Calculated properties

HSE06 gives a (10-10)-oriented surface of gallium aluminum carbide (GaAl2C) (P63/mmc) (film thickness 10.6 Å) (remark: doubtful: it includes the strain energy of another functional's geometry) a surface energy of 1.5 J/m².

OFR2 gives Nb2Mo3N5 (P-6m2) a density of states within about 0.4 eV of the Fermi level of 0.451 states/eV per atom.

LDA predicts that Ta substituting for Mo in α-MoB2 (P6/mmm) (1 in 8) has a density of states within about 0.4 eV of the Fermi level of 0.475 states/eV per atom.

HSE06 gives LiSnBr3 (P21/m) a computed smallest direct gap of 3.520 eV.

PBEsol predicts that a neutral vacant Sb site in palladium gold antimonide (Pd6AuSb2) (C2/m) (periodic cell with 36 atoms) has a density of states within about 0.4 eV of the Fermi level of 0.495 states/eV per atom.

MGGAC predicts that VW3S4Te4 (P3m1) has a spin polarisation near the Fermi level of -28.07 % and a largest spin moment on one atom of 1.071 μB.

HSE06 gives a Sn dopant on an Al site (4-fold site) in Ba5InAl5 intermetallic (P-6m2) (1 out of 15) a substitution energy of -0.6 eV.

r²SCAN predicts that ScNa2SbSe2S2 (P2/m) (remark: doubtful) has a mean electron effective mass of 0.79 electron masses.

BEEF-vdW predicts that bismuth copper oxide (Bi2CuO4) (P4/ncc) (remark: not the ground state; doubtful: it includes the strain energy of another functional's geometry) has a formation energy of -1.1 eV per atom.

PBEsol predicts that the (11-20) B4P3As surface (P3m1) (film thickness 8.1 Å) has a computed smallest direct gap of 1.268 eV.

PET-MAD-S 1.6 (machine-learned potential) gives calcium platinum palladium phosphide (Ca2Pt2Pd2P3) (I-4m2) a bulk modulus of 116 GPa.

PBEsol gives a neutral vacant As site (next to 6 Rh and 3 Ti) in titanium rhodium arsenide (TiRhAs) (P31m) (27-atom host supercell, chemical potentials taken from the elemental phases) a formation energy of 1.9 eV.

PBEsol+DMFT predicts that Sc2Fe3Ir intermetallic (R-3m) has a largest lasting moment of a d shell in the paramagnet of 1.392 μB and a largest instantaneous moment of a d shell of 2.198 μB.

r2SCAN+D3(BJ) gives In5GaSe4S2 (P3m1) a computed widest gap near the Fermi level of 0.942 eV and a computed gap between filled and empty levels of 0.942 eV.

PBEsol gives the neutral H interstitial in Nb4Mn3Fe intermetallic (Pmmm) (32-atom host supercell, chemical potentials taken from the elemental phases) a formation energy of 0.0 eV.

r²SCAN gives a neutral Zn antisite on the Si site in SnZn2Si2O8 (C2/m) (periodic cell with 26 atoms) a mean outward shift of the defect site's first shell of neighbours of 0.238 Å and a largest shift of a host atom of 0.293 Å.

r²SCAN predicts that a Co dopant on an Al site in zinc blende AlN (3.7% Co-doped) has a lattice constant a of 4.374 Å, a mean distance from the doped site to its 4 nearest neighbours of 1.941 Å and a change in volume per atom of 0.264 %.

MACE-MPA-0 (machine-learned potential) gives the neutral H interstitial in Ba2Pd3Ga4Sn intermetallic (C222) (30-atom host supercell, chemical potentials taken from the elemental phases) a formation energy of 0.0 eV.

DD-PBE0 gives a neutral Y antisite on the Sc site (site 2 of 2) in yttrium scandium nitride (YScN2) (C2/m) (periodic cell with 32 atoms) a computed widest gap near the Fermi level of 0.704 eV and a computed gap between filled and empty levels of 0.704 eV.

HSE06 gives a neutral vacant Ga site (next to 2 Ga and 10 V) in V5Ga3 intermetallic (I-4m2) (periodic cell with 32 atoms) a density of states within about 0.4 eV of the Fermi level of 0.482 states/eV per atom.

r²SCAN gives an I dopant on a Te site (site 1 of 3) in Zn7S4Te3 (R3m) (1 out of 9) a lattice constant a of 4.052 Å, a lattice constant c of 69.73 Å, a mean distance from the doped site to its 4 nearest neighbours of 2.830 Å and a change in volume per atom of 1.468 %.

LDA predicts that scandium nickel aluminum nitride (ScNiAlN) (P4/nmm) (remark: doubtful: it includes the strain energy of another functional's geometry) has a formation energy of -1.2 eV per atom.

HSE06 gives the (100) surface of TiTa5 (P21/m) (10.7 Å film) (remark: doubtful: it includes the strain energy of another functional's geometry) a surface energy of 2.9 J/m².

PET-OMat-S (machine-learned potential) predicts that a Ta dopant on a Ti site in titanium cobalt silicide (TiCoSi) (P-62m) (1 out of 9) has a substitution energy of 0.5 eV.

r²SCAN gives the (110) ordered Sr1.5Ca0.5Zn surface (P4/mmm) (film thickness 5.5 Å) a surface energy of 0.5 J/m².

PBEsol predicts that copper indium aluminum telluride (Cu2InAlTe4) (I-4) (remark: without LO-TO splitting) has a highest zone-center phonon frequency of 296 cm⁻¹.

HSE06+D3 gives ordered CdI0.25Br1.75 (Pm) a mean distance from Br to its 3 nearest neighbours of 2.800 Å and a mean distance from I to its 3 nearest neighbours of 2.947 Å.

PET-OMat-S (machine-learned potential) predicts that Ni2AuZn intermetallic (Pmmn) has a formation energy of -0.1 eV per atom.

HSE06 gives the (001) surface of Au5Ag2In3 (C2/c) (5.2 Å film) a work function of 4.2 eV.

HSE06 gives a neutral Sr interstitial in BaSrSiO4 (P21/m) (56-atom cell) a computed widest gap near the Fermi level of 5.658 eV and a computed gap between filled and empty levels of 0.393 eV.

MS2 predicts that a Cl dopant on a Se site in Al2TeSe4 (I4/m) (1 out of 16) has a net spin moment of the cell of 1 μB and a largest spin moment on one atom of 0.370 μB.

vdW-DF-cx predicts that a (001)-oriented surface of Pd2Zn3Al2 intermetallic (C2/m) (film thickness 12.6 Å) has a density of states within about 0.2 eV of the Fermi level of 0.402 states/eV per atom.